Simulation summary

| Crystal | Symmetry | Case | Method | Remark | Mean outward relaxation of the nearest neighbours around the defect [Å] | Largest displacement of a host atom [Å] |
|---|---|---|---|---|---|---|
| NiPtTi2Ge2 | Pm, #6 | neutral titanium monovacancy (site 8 of 8), supercell of 48 atoms | r²SCAN | - | -0.013 | 0.111 |
| Y3Si2 | P4/mbm, #127 | neutral yttrium monovacancy (6-fold site), supercell of 30 atoms | r²SCAN | - | 0.103 | 0.205 |
| CaCo2SiGe | I4mm | neutral Ca vacancy, 25-atom cell | r²SCAN | - | -0.006 | 0.060 |
| AgZn4 | C2/m | neutral Ag vacancy, 30-atom cell | r²SCAN | - | -0.077 | 0.109 |
| InB5P3As3 | Cm, #8 | neutral arsenic monovacancy (next to 4 B), supercell of 36 atoms | r²SCAN | - | 0.185 | 0.318 |
| FeAgI4 | I-4, #82 | neutral silver monovacancy, supercell of 30 atoms | PBEsol | not the ground state | -0.136 | 0.174 |
| CuAg3Au12 | P4/mmm, #123 | neutral gold monovacancy (site 3 of 5), supercell of 32 atoms | r²SCAN | - | -0.033 | 0.056 |
| Rb5H3Cl2 | C2/m, #12 | neutral rubidium monovacancy (12-fold site), supercell of 30 atoms | r²SCAN | - | 0.177 | 0.353 |